Calculated properties

ZnSbO3F in Cm by r2SCAN with spin-orbit coupling => VBM spin splitting (r2SCAN) 1 meV, r2SCAN spin splitting at the conduction band minimum 0.000 meV, r2SCAN k-linear spin-splitting coefficient at the CBM 0.02 eV Å, Rashba contribution to the spin texture at the conduction band edge (r2SCAN) 0.00 %, valley splitting Δv of the valence band edge at the r²SCAN level 1 meV
Au3Mg4Rb3Sb2O12 in C2/m, No. 12 by r2SCAN => shear modulus 50 GPa, modulus of elasticity in tension 131 GPa
AlPr2O3N in I4mm, No. 107 by r2SCAN => particle flatness (Wulff model) 1
CaCoSi2 in Cmcm, (010) surface, no spin by r2SCAN => WF 2.6 eV
La2O2Te in P-3m1, No. 164 by HSE06 => theoretical band gap 2.0 eV
Zn2GeS4 in I-42m, No. 121 by r2SCAN => heat of formation -0.7 eV/atom
NiS in P4_2/m, No. 84, (111) face, spin polarisation off by r2SCAN => WF 5.0 eV
Ta2NiMg3Bi2La2Sr4Sb2O24 in P-1, No. 2 by r2SCANh => heat of formation -2.7 eV/atom
Ti5C4O2 in C2/m, No. 12, (001) face by r2SCAN => WF 4.7 eV
Nd3NS3 in Pnma, (100) surface by the study of adsorption in HSE06 (starting from r2SCAN's structures) => adsorption energy E_ads of CO calculated with the HSE06 hybrid functional -0.29 eV
LiTlBaMgP2O12S in P-3, No. 147 by r2SCAN+rVV10 => mass density 4.73 g/cm³, E_coh 5.07 eV/atom
In2Mn3Cl8 in P6_3/mmc, No. 194 by r2SCAN+rVV10 => weighted surface energy of the Wulff shape 0.17 J m⁻², area fraction of the dominant facet family in the Wulff shape 53 %, particle flatness (Wulff model) 2.22, degree of elongation of the equilibrium particle shape 1, energy of formation for a particle 5 nanometres in size -1.389 eV/atom